Calculated properties

| formula | symmetry | system | theory | remark | result |
|---|---|---|---|---|---|
| Ca4NiO6 | R-3c | electrons | r2SCAN+U with spin–orbit coupling | - | S (900 K, doping 1e+18 cm⁻³) -833 μV/K; S (900 K, doping 1e+19 cm⁻³) -634 μV/K; S (900 K, doping 1e+20 cm⁻³) -436 μV/K; S (900 K, doping 1e+21 cm⁻³) -240 μV/K |
| ordered Ba0.25Sr0.75F2 | No. 221 | - | DFT (r2SCAN) | - | average frequency weighted by the Ba partial VDOS 119 cm-1; average frequency weighted by the Sr partial VDOS 143 cm-1; average frequency weighted by the F partial VDOS 241 cm-1 |
| AgScF4 | P21/c | electrons | HSE06 with spin–orbit coupling | - | maximum power factor divided by relaxation time at 300 K 3.3 ×10¹⁰ W/(m K² s); maximum power factor divided by relaxation time at 600 K 9.2 ×10¹⁰ W/(m K² s); maximum power factor divided by relaxation time at 900 K 16 ×10¹⁰ W/(m K² s) |
| Al2ZnSeS3 | No. 1 | electrons | HSE06 with spin–orbit coupling | - | S (900 K, doping 1e+18 cm⁻³) -600 μV/K; S (900 K, doping 1e+19 cm⁻³) -404 μV/K; S (900 K, doping 1e+20 cm⁻³) -229 μV/K; S (900 K, doping 1e+21 cm⁻³) -96 μV/K |
| Y2Te3 | Fddd | - | r2SCAN+rVV10 | - | mean force-constant self-term for Y 102 N/m; mean force-constant self-term for Te 86 N/m |
| IrAlMnO6 | No. 163 | at 600 K | r2SCAN+U | - | median mean free path of heat carriers 13 nm; v_median of heat-carrying phonons 3.6 km/s; κ-weighted median phonon relaxation time 3.7 ps |
| SnHgBa | No. 194 | - | r2SCAN with spin–orbit coupling | The undoped crystal's own electrons and holes change the coefficient by 10 μV/K or more up to 10²⁰ per cm³ at 300 K, up to 10²⁰ at 600 K and up to 10²⁰ at 900 K, and the second set's often at heavier doping and lower temperature too. Those values, of which some even have their sign reversed, hang on the overlap, and on giving electrons and holes the same relaxation time. r2SCAN can close a real gap. HSE06 gives these bands no gap | undoped Seebeck coefficient at 300 K in the density-of-states scattering model 57 μV/K; undoped Seebeck coefficient at 600 K in the density-of-states scattering model 50 μV/K; undoped Seebeck coefficient at 900 K in the density-of-states scattering model 38 μV/K |
| chalcopyrite MgSiP2 | I-42d | - | DFT (r2SCAN) | signs depend on the cell's orientation | Pockels coefficient r63 -2.39 pm/V; Pockels coefficient r41 -2.35 pm/V |